First-principles data

When Bi2SbTe in R-3m is calculated with DFT (PBEsol), the Debye temperature from elastic wave velocities is 147.2 K.
We ran PBEsol+D3 on a (010) slab of intermetallic SrCaAuZn in Amm2 (thickness t = 6.5 Å) and found that its density of states within about 0.2 eV of the Fermi energy is 0.737 states/eV per atom.
When NbMo$_3$Se$_6$Te$_2$ in P1 is calculated with r²SCAN+D3(BJ)-ATM, the density of states within about 0.4 eV of the Fermi energy is 0.302 states/eV per atom.
When ZrTiSn$_2$Se$_8$ (zirconium titanium tin selenide) in P2 is calculated with r²SCAN+D3(BJ), the heat of formation is -0.88 eV/atom.
We ran DFT (PBEsol) on the neutral iridium vacancy in intermetallic Ba$_2$IrCu in R3m (relative to the pure elements, supercell of 28 atoms) and found that its formation enthalpy is 0.70 eV.
When a (11$\bar{2}$0) slab of AlNbCN in P3m1 (thickness t = 4.8 Å) is calculated with r²SCAN+SOC, the density of states within about 0.2 eV of the Fermi energy is 0.235 states/eV per atom.
When a (001) slab of CdGa$_2$GeO$_6$ in C2/c (thickness t = 5.2 Å) is calculated with HSE06 hybrid DFT (remark: doubtful: it includes the strain energy of another functional's geometry), the surface formation energy is 0.87 J/m2.
When neutral magnesium on the copper site in intermetallic MgCu$_2$In in P6$_3$/mmc (relative to the pure elements, supercell of 32 atoms) is calculated with r2SCAN meta-GGA, the formation enthalpy is 0.44 eV.
When RuPt$_2$O$_6$ (ruthenium platinum oxide) in P$\bar{3}$1m is calculated with DFT-LDA, the density of states within about 0.4 eV of the Fermi energy is 0.511 states/eV per atom, the spin polarization ratio near the Fermi energy is -40.09 % and the maximum spin magnetic moment on a single atom is 0.870 μ_B.
We ran PET-OMAD-S (machine-learned potential) on a (100) slab of intermetallic Sr$_2$Ca$_2$Mg in I4/mmm (thickness t = 4.2 Å) and found that its surface formation energy is 0.48 J/m2.
When a substitutional yttrium impurity at the barium site (site 1 of 3) in Ba$_5$Ta$_4$O$_{15}$ (barium tantalum oxide) in P$\bar{3}$m1 (1 in every 5 substituted) is calculated with HSE06 hybrid DFT (remark: doubtful: the k-mesh, or the interpolation on it, may be too coarse), the calculated maximum bandgap in the neighbourhood of the Fermi energy is 4.317 eV, the total magnetic moment per cell is 0.000 μ_B and the maximum spin magnetic moment on a single atom is 0.000 μ_B. Experimentally, Ba5Ta4O15 (P-3m1) has a band gap of 4.06 eV (undoped).
We ran sX-LDA on a (001) slab of Ba$_2$VO$_4$ (barium vanadium oxide) in I4/mmm (thickness t = 6.6 Å) and found that its maximum spin magnetic moment on a single atom is 1.117 μ_B.
When the (110) surface of MgHgTe2 in I-42d (13.7 Å film) is calculated with r2SCAN meta-GGA, the surface formation energy is 0.26 J/m2.
When the (100) surface of TaNbC2 in P4/nmm (9.4 Å film) is calculated with DFT (PBEsol), the surface formation energy is 3.46 J/m2.
We ran DD-r²SCANH on neutral interstitial cadmium in MgCd$_3$SeTe$_3$ in R3m (supercell of 32 atoms) (remark: doubtful) and found that its calculated maximum bandgap in the neighbourhood of the Fermi energy is 0.581 eV.
When Li2PbS2Se in Cmc21 is calculated with LAK, the cell volume per atom is 24.9 A^3/atom.
When the neutral palladium vacancy (site 1 of 2) in intermetallic CaYPd$_6$ in P$\bar{6}$m2 (supercell of 24 atoms) is calculated with r²SCAN+SOC, the density of states within about 0.4 eV of the Fermi energy is 0.565 states/eV per atom.
When AlBr$_4$ (aluminum bromide) in P$\bar{1}$ is calculated with r²SCAN+D3(BJ), the lattice parameter a is 6.748 Å, the length of lattice vector b is 7.132 Å and the unit-cell parameter c is 7.388 Å.
When triclinic InSeO3F in P-1 is calculated with WC, the harmonic mean of the directional hole effective masses is 1.907 m_e.
We ran MACE-MPA-0 (machine-learned potential) on a neutral lithium interstitial defect in Ge$_3$As$_2$P in C2/m (relative to the pure elements, supercell of 36 atoms) (remark: doubtful: it includes the strain energy of another functional's geometry) and found that its formation enthalpy is -0.88 eV.
We ran DFT-LDA on Al$_3$In$_5$P$_2$Sb$_6$ in Pm (remark: doubtful: it includes the strain energy of another functional's geometry) and found that its heat of formation is -0.12 eV/atom.
We ran DFT (PBEsol) on a neutral Al vacancy (next to 1 Ag, 2 Al, 3 Cu and 6 Ti) in Ti4AgCu3Al4 in Amm2 (36-atom cell) and found that its density of states within about 0.4 eV of the Fermi energy is 0.862 states/eV per atom, its spin polarization ratio near the Fermi energy is -0.15 % and its maximum spin magnetic moment on a single atom is 0.945 μ_B.
We ran r2SCAN meta-GGA on Re substituting for Nb in Nb3Al2C in P4132 (1 in 12) and found that its lattice parameter a is 7.061 Å, its avg. dopant–NN distance (2 neighbors) is 2.144 Å and its relative variation of the volume per atom is -1.448 %.
We ran r2SCAN meta-GGA on a Ca substitutional on La (Ca_{La}) in La3ZnAlS7 in P6_3, #173 (1 in 12) and found that its calculated maximum bandgap in the neighbourhood of the Fermi energy is 2.758 eV and its calculated energy gap between occupied and unoccupied states is 0.000 eV.